Computed values

r2SCAN run on BiSn2Sr2 (110) surface [#65], 4.4 Å thick film finished: DOS within ~0.2 eV of EF = 1.147 states/eV per atom
r2SCAN run on ZnCu2RuY4 (11-20) surface [#166], 4.9 Å thick film finished: DOS within ~0.2 eV of EF = 0.846 states/eV per atom